Crystal & Symmetry & Case & Functional & Remark & Result \\
\hline
NiAs-type CrTe & - & - & r²SCAN & doubtful & avg. Fermi velocity v_F 4.007 10⁵ m/s \\
trigonal AgLiCdO2 & P3m1 & on the lattice of NaLiCdO2 & r2SCAN+D4 & - & near-Fermi-level density of states (DOS, window half-width ≈ 0.2 eV) 0.408 states/eV per atom \\
tetragonal Rb2AgF5 & P4/mmm & - & MGGAC & - & near-Fermi-level density of states (DOS, window half-width ≈ 0.2 eV) 0.653 states/eV per atom \\
cubic LaPdSb & F-43m & - & SCAN+rVV10 & - & volume 26 Å³/atom \\
Au3TaSSe3 & R3m & on the lattice of Ag3TaSSe3 & HSE & - & theoretical electronic band gap 1.1 eV \\
orthorhombic CaAlGaPo4 & I222 & - & r²SCAN & - & lowest zone-center optical phonon frequency (negative if imaginary) 35.77 cm^-1 \\
tetragonal Nb2As & I4/mmm & - & r²SCAN & - & lowest zone-center optical phonon frequency (negative if imaginary) 87.94 cm^-1 \\
monoclinic Mg5TaO6 & C2/m & - & HSE & doubtful: a missing or small moment may come from starting with too little spin, or none & E_form -2.2 eV per atom \\